Computed values

crystal  system  method  remark  result
OH-covered a-SiO<sub>2</sub> with 4.1 OH sites per nm²  reaction O-H* + SiMe4 → O-SiMe3* + CH4 (first ligand exchange), 1.45 nm² surface cell  rev-vdW-DF2//r²SCAN+rVV10  not checked against measurements; one patch of a glass that a learned potential made; the reference surface relaxed to a lower form  E(pre-reaction complex) − E(surface) − E(gas-phase reactant) -0.59 eV; final-state energy with the by-product desorbed, referenced to the isolated reactants -1.47 eV; E<sub>rxn</sub> at the preferred site among those considered (non-interacting reactants to non-interacting products) -1.52 eV; reaction energy from isolated reactants to adsorbed products (before desorption) -1.70 eV; desorption energy E<sub>des</sub> of the gaseous product 0.23 eV
reaction 7 AlH3(N(CH3)3)(g) + ZrF4(g) → ZrAl3(s) + 4 AlH2F(g) + 7 N(CH3)3(g) + 13/2 H2(g)  -  RPBE//rev-vdW-DF2  this method missed its lab check, putting depositions too far uphill  electronic energy of reaction 1.44 eV; ΔG<sub>rxn</sub> (200 °C, each gas at 1 bar) -5.01 eV; ΔG<sub>rxn</sub> (300 °C, each gas at 1 bar) -6.23 eV; ΔG<sub>rxn</sub> (400 °C, each gas at 1 bar) -7.45 eV